First-principles data

Crystal & Symmetry & Case & Method & Remark & Highest phonon wavenumber at q = 0 (without LO–TO splitting) [cm⁻¹] \\
\hline
MnFe & P4/mmm, #123 & -4.5% equibiaxial strain in (100) & PET-OMat-S (machine-learned potential) & without LO-TO splitting & 279 \\